DFT results

According to WC, Ag5InGe in P4/mmm, no. 123 (remark: doubtful: it includes the strain energy of another functional's geometry) has an energy of formation of 0.1 eV per atom.
According to MACE-MPA-0 (machine-learned potential), ordered InAl0.5Ga0.5Se3 in P1, no. 1 has an energy of formation of -0.6 eV per atom.
According to PET-OMAD-S (machine-learned potential), ordered Mg0.2Zn0.8S0.8Se0.2 in R3m, no. 160 has an energy of formation of -0.9 eV per atom.
According to r²SCAN, Sc3Ir2Ga in P4/mmm, no. 123 has an energy of formation of -1.0 eV per atom.
At the HSE06 level, Nb8V in I4/mmm shows an energy of formation of 0.0 eV per atom.
At the WC level, Ca3ZnN2O in P4/mmm, no. 123 (remark: doubtful: it includes the strain energy of another functional's geometry) shows an energy of formation of -1.4 eV per atom.
At the HSE06 level, Cd2GeTe4 in I-4, no. 82 shows an energy of formation of -0.4 eV per atom.
According to HSE06, BaPtO3 (barium platinate) in Cmcm, no. 63 has an energy of formation of -1.4 eV per atom.
At the GGA-PBEsol level, ordered Ga0.5Al0.5Sb in Pmn21, no. 31 shows an energy of formation of -0.1 eV per atom.
At the HSE06 level, Ga4Al3Sb4As3 in R3m, no. 160 (remark: doubtful: it includes the strain energy of another functional's geometry) shows an energy of formation of -0.4 eV per atom.
According to r2SCAN+rVV10, Hg2GeTe4 in I-4, no. 82 (remark: doubtful: it includes the strain energy of another functional's geometry) has an energy of formation of -0.1 eV per atom.
At the GGA-PBEsol level, Mg2HgSSe2 in P3m1 shows an energy of formation of -0.9 eV per atom.
According to r²SCAN, PtRhAl2 in I-4m2, no. 119 has an energy of formation of -0.9 eV per atom.
According to GGA-PBEsol, VFeRhPt in Pmmm, no. 47 (remark: doubtful) has an energy of formation of -0.4 eV per atom.
According to r2SCAN+D3(BJ), ZrGe3S2Se6 in Pm has an energy of formation of -0.5 eV per atom.
At the r²SCAN level, SrMgCuGa in R3m, no. 160 shows an energy of formation of -0.2 eV per atom.